Calculations on Ag<sub>4</sub>Si(001) (P-42<sub>1</sub>c) (8.6 Å film) with LDA yield a workfunction of 4.43 eV.

With HSE03, we obtain for Zr<sub>4</sub>TiN<sub>5</sub>(110) (I4/m) (10.0 Å film) a workfunction of 2.19 eV.

Calculations on Sc<sub>5</sub>CN<sub>4</sub>(110) (I4/m) (10.1 Å film) with HISS (remark: doubtful) yield a workfunction of 4.26 eV.

With GGA-PBEsol, we obtain for Ru<sub>2</sub>Co<sub>3</sub>Ni<sub>2</sub>(11-20) (R3m) (5.1 Å film) a workfunction of 4.56 eV.

With v2-sregTM, we obtain for chromium diarsenide(110) (C2/m) (8.8 Å film) (remark: doubtful) a workfunction of 4.80 eV.

Calculations on Co<sub>3</sub>PtNi<sub>2</sub>(11-20) (P3m1) (5.1 Å film) with r²SCAN yield a workfunction of 4.57 eV.

With r²SCAN, we obtain for SrMg<sub>5</sub>Pd<sub>2</sub>(010) (Immm) (8.2 Å film) a workfunction of 3.34 eV.

Calculations on Y<sub>3</sub>PS<sub>2</sub>(11-20) (P-3m1) (7.8 Å film) with r²SCAN yield a workfunction of 2.91 eV.